compound, space group, case, method, remark, result
Li2Pt, No. 191, -, PBEsol, -, density of states N(E) averaged over approximately EF ± 0.2 eV 0.235 states/eV per atom; avg. Fermi velocity vF 8.015 10⁵ m/s; Drude plasma energy ħω_p averaged over directions 5.833 eV; intraband plasma frequency ωp (E ∥ ab) 3.853 eV; Drude ħω_p (c-axis component) 8.507 eV; directionally averaged resistivity–mean free path product 13.08 10⁻¹⁶ Ω m²
AgBaLaO6Te, No. 216, -, r2SCAN, -, volume per atom 15 Å³/atom
HfO2, Pca21, +1% biaxial strain in the (001) plane, PBE, -, reciprocal of the direction-averaged inverse hole effective mass 1.905 m_0; E_strained − E_unstrained 2.706 meV/atom; average of the two in-plane principal stresses (tension taken as positive) 4.053 GPa
HfO6Pb2Sn, No. 12, -, SevenNet-0+D3(BJ) (machine-learned potential), -, compression modulus 161 GPa
CdMgSSe, R3m, -, LDA, -, volume per atom 25 Å³/atom
C4GeSn5, No. 44, -, PBEsol+D3(BJ), doubtful: it includes the strain energy of another functional's geometry, formation energy from the elements 0.7 eV per atom
Ca2O6PbZr, No. 123, -, LDA, -, formation energy from the elements -2.7 eV per atom
PPb2S6Sc, No. 225, -, optB86b-vdW, -, density of states N(E) averaged over approximately EF ± 0.2 eV 0.453 states/eV per atom